Simulation summary

Formula & Space group & System & Method & Remark & Result \\
\hline
pristine AlN(10$\bar{1}$0) & - & etch step CCl4(g) → CCl3 (on 2 Al) + Cl (on 1 Al), where the CCl3 is held only through its Cl, with no bond from its C to the surface (CCl4 breaking its C-Cl bond), computational cell spanning 0.93 nm² in the surface plane & HSE06-D3(BJ)//r2SCAN+rVV10 & not checked against measurements; a far lower form of the product probably exists & reverse activation energy 0.94 eV \\
H-covered 4H-SiC(0001) with one adatom bound to each topmost Si & - & etch step (*C)3Si• + CF3I(g) → (*C)3SiI + CF3(g) (the dangling bond taking I from CF3I), computational cell spanning 0.98 nm² in the surface plane & HSE06-D3(BJ)//r2SCAN+rVV10 & on the hexagonally stacked one of this polytype's two terraces & calculated band gap of the thin slab before the reaction step, including surface states 2.21 eV; slab HOMO energy vs. vacuum before the reaction step -5.64 eV; slab LUMO energy vs. vacuum before the reaction step -3.43 eV; calculated thin-slab E$_{gap}$ incl. surface states after reaction and desorption of any volatile product 3.42 eV; position of the slab's highest occupied electronic level after the step and loss of any gaseous product (vacuum level set to zero) -6.65 eV; E$_{LUMO}$ − E$_{vac}$ of the slab (after the step, any gaseous product desorbed) -3.23 eV \\
amorphous In-Zn-O with In:Zn = 1:5 & - & O atom (neighbours Zn at 1.93 Å (which has 4 O), Zn at 1.96 Å (4 O), Zn at 1.99 Å (4 O), Zn at 2.28 Å (4 O)), no defects, quench #4, broadening = 1 eV, energy calibrated to expt. ZnO peak & r2SCAN with a full core hole & not checked against measurements; a learned potential made the glass & peak absorption cross section at the oxygen K edge (1st peak out of 3) 1.15 Mb; absolute height of the 2nd of 3 peaks in the oxygen K-edge absorption spectrum 0.58 Mb; peak absorption cross section σ$_{peak}$ at the oxygen K edge (3rd peak out of 3) 0.57 Mb \\
HfZrO4 & Pc & Al on Zr's site next to Si on Hf's site, polar orthorhombic phase, Hf and Zr in alternate (001) planes, charge 0, spin 1/2, about C1 symmetry, nucleus: O with 1 Si at 1.79 Å, 1 Zr at 2.50 Å and 1 Hf at 2.74 Å, with the most spin & HSE06 & a lower, rearranged state exists & principal component of A(¹⁷O) with the smallest absolute value 64.0 MHz; ¹⁷O principal hyperfine coupling constant (middle by magnitude) 64.4 MHz; oxygen-17 hyperfine interaction tensor eigenvalue farthest from zero -279 MHz; core contribution to the ¹⁷O Fermi contact term 98.3 MHz \\
SiO$_2$ (amorphous, densified) & - & reaction Si-O + NH3 → Si-NH2 + H-O of one molecule with one Si-O bond, minimum over the sampled bonds of this type & rev-vdW-DF2 on r2SCAN+rVV10 geometries & the same calculation in r2SCAN+rVV10 missed its lab check on reaction energies; the glass is a bond-switching model & energy of reaction from the separated gas molecule and glass, negative when energetically favored -0.12 eV \\
chemisorbed I atom on cyclopentadienyl-modified Rh(111) (1.9 ligands/nm²) & - & 1.57 nm² of surface per periodic cell & r2SCAN+rVV10//rev-vdW-DF2 & the same calculation in rev-vdW-DF2 missed its lab check on clean surfaces; the slab's lower magnetic state isn't used; the clean surface's cell may differ in width & ΔΔE_ads vs. clean surface (positive = weaker binding) 0.07 eV \\
hexagonal boron nitride & - & nitrogen–beryllium complex (NB–BeB), at the measured lattice, charge 0, spin 1/2, about Cs symmetry, nucleus: N with 3 B at 1.43 to 1.44 Å, 2.89 Å from the atom with the most spin & HSE06 & - & nitrogen-14 hyperfine interaction tensor eigenvalue closest to zero -0.35 MHz; intermediate-magnitude principal value of the ¹⁴N hyperfine tensor -0.72 MHz; largest-magnitude principal component of the nitrogen-14 hyperfine interaction 4.55 MHz; core-polarization correction to the ¹⁴N Fermi-contact hyperfine coupling -1.77 MHz \\
amorphous mixed oxide of indium, gallium and zinc in the atomic proportions 5:1:3 & - & Zn atom (bonded to 5 O; 3.78 Å from the defect) at two interstitial H from a split H2 (charge 0; as one H on metal and a hydroxyl; the metals nearest to either H are Zn at 1.7 Å, Zn at 2.0 Å, In at 2.5 Å, In at 2.6 Å and In at 2.6 Å) & r2SCAN & not checked against measurements; a learned potential made the glass; with the core hole its sign may differ & initial-state Zn 1s core-level shift (CLS) from the mean Zn binding energy in the defect-free film -0.28 eV; initial-state Zn 1s core-level shift (CLS) from the same atom's binding energy in the pristine structure -0.13 eV \\
bilayer of GaSe-type GaInSe2 (Se-Ga-In-Se from the bottom) sliding from AbbA BaaB to AbbA CbbC stacking & - & bottom-up stacking notation, uppercase anions & optB86b-vdW & not checked against measurements; sensitive to the choice of valence shells & interlayer binding energy (in AbbA CbbC stacking) 18.88 meV/Å²; barrier to interlayer sliding starting from AbbA CbbC stacking 18.80 meV per unit cell; sliding barrier per area (out of AbbA CbbC stacking) 1.432 meV/Å²; sliding barrier height leaving AbbA BaaB stacking 14.31 meV per unit cell; peak interlayer shear stress (out of AbbA CbbC stacking) 324 MPa \\
amorphous mixed oxide of indium, gallium and zinc in the atomic proportions 2:1:1 & - & Ga atom (bonded to 4 O; to 5 O without the defect; 2.17 Å from the defect) at an O vacancy (charge +2; the missing O was bonded to 1 In, 2 Ga and 1 Zn; nearest metals In at 1.9 Å, Ga at 2.2 Å, Zn at 2.2 Å, Ga at 2.3 Å and Zn at 2.9 Å) & r2SCAN & such values missed their lab check; a learned potential made the glass & C_Q(⁷¹Ga) -10.1 MHz; EFG asymmetry parameter η 0.65 \\
the gas-phase protolysis MoClF3 + HF → MoF4 + HCl & - & - & transition-state theory with Eckart tunneling on r2SCAN-D4//ωB97X-D3(BJ) & the same calculation in ωB97M-V missed its lab check on rates & base-10 logarithm of the limiting high-pressure rate constant k$_∞$ in cm³ molecule⁻¹ s⁻¹ at 100 °C -16.8; base-10 logarithm of the limiting high-pressure rate constant k$_∞$ in cm³ molecule⁻¹ s⁻¹ at 200 °C -16.0; base-10 logarithm of the limiting high-pressure rate constant k$_∞$ in cm³ molecule⁻¹ s⁻¹ at 300 °C -15.4; base-10 logarithm of the limiting high-pressure rate constant k$_∞$ in cm³ molecule⁻¹ s⁻¹ at 400 °C -15.0 \\
bare a-Al$_2$O$_3$ & - & one impact of a neutral 50 eV Ar atom, θ = 0°, aim point 0.1 Å from the topmost Al, impact parameter 0.10 Å to an Al 0.5 Å below the top and 1.69 Å to an O at the top, T = 0 K, depth positive below the host's top atom, negative above & r2SCAN molecular dynamics & one trajectory, not a mean; a learned potential made the glass & slab KE at t = 39.1 fs 26.83 eV; slab KE at t = 65.2 fs 22.81 eV; slab KE at t = 89.1 fs 20.02 eV; slab KE at t = 113.2 fs 16.81 eV; slab KE at t = 136.3 fs 16.55 eV; slab KE at t = 177.3 fs 14.97 eV \\
the reaction PtF6* + H* → PtF5* + HF* on Pt(111) & - & - & optB88-vdW//rev-vdW-DF2 & this method puts whole depositions too far uphill & reaction energy E$_{rxn}$, non-interacting separate adsorbates -0.78 eV \\
Mg adatom at a close-packed W(110) step & - & - & transition-state theory on RPBE with r2SCAN+rVV10's prefactor & the same calculation in r2SCAN+rVV10 missed its lab check on barriers & per-path rate constant for adatom hopping on the terrace at 25 °C 5e+08 s⁻¹; per-path rate constant for adatom hopping on the terrace at 100 °C 2.9e+09 s⁻¹; per-path rate constant for adatom hopping on the terrace at 250 °C 2.2e+10 s⁻¹; per-path rate constant for adatom hopping on the terrace at 400 °C 6.6e+10 s⁻¹ \\
YAG (YAG) & Ia$\bar{3}$d & substitutional lithium on the aluminum site (LiAl), Wyckoff 24d, CN = 4 (O), d$_{avg}$ = 1.77 Å & r2SCAN with HSE06 band edges + a polaron self-interaction correction & - & zero-phonon line for electron capture in charge state -1 4.11 eV; reorganisation energy λ for electron capture by a centre of charge -1 1.31 eV; average phonon energy for electron capture in charge state -1 62 meV; Huang–Rhys factor (lower bound) for electron capture in the -1 charge state 21.1; classical CC-diagram barrier to nonradiative electron trapping by a defect of charge -1 1.50 eV; 300 K emission peak width (FWHM) for capture of a CBM electron by the -1 charge state 0.73 eV \\
β-phase Si$_3$N$_4$ (10$\bar{1}$0) surface functionalized with NH$_2$ at 4.5 groups/nm² and NH at 4.5 groups/nm² & - & etch step (*N)3SiF + HF(g) → (*N)2SiF2 + *NH (HF breaking the Si-N back bond, with a neighbouring group of the surface as the proton's relay), computational cell spanning 1.32 nm² in the surface plane & RPBE//r2SCAN+rVV10 & not checked against measurements & adsorption energy of the pre-reaction complex (negative if exothermic) -0.60 eV; E$_{rxn}$ (product minus isolated reactants) -0.02 eV; reaction energy from separated reactants to product at the most favorable site found -0.30 eV \\